DFT results

## bare θ-TaN(0001), ending in Ta, surface Ta atom (bonded to 3 N, and to Cl of the adsorbate; level with the adsorbate-free surface's top heavy atom; one of 5 alike) beside reacted HfCl4 (split into Cl2Hf (on Ta) and 2 × Cl (on Ta)), surface concentration Γ = 1.12 nm⁻²
r²SCAN ΔSCF on r²SCAN+rVV10 geometries results
remark: its lab check passed, but had no case like this; the surface is metastable, as it has a lower form; its calibration, in a metal, may not carry over; other products may be lower
Ta 4f7/2 core-level binding energy (CLBE, Fermi-level reference, aligned to one measured peak): 22.77 eV

## bare Ta(110), surface Ta atom (bonded to 10 Ta, and to 2 C and 2 O of the adsorbate; level with the adsorbate-free surface's top heavy atom) beside reacted W(CO)6 (split into C5O5W (on Ta) and CO (on Ta)), coverage 0.81 per nm²
r²SCAN ΔSCF on r²SCAN+rVV10 geometries results
remark: its lab check passed, but had no case like this; other products may be lower
Ta 4f7/2 core-level binding energy (CLBE, Fermi-level reference, aligned to one measured peak): 22.40 eV
Ta 4f7/2 BE shift from the substrate signal: 0.83 eV
initial-state contribution to the Ta 4f7/2 core-level shift relative to the substrate peak: 0.77 eV
final-state (screening) contribution to the Ta 4f7/2 binding energy shift from the substrate line: 0.06 eV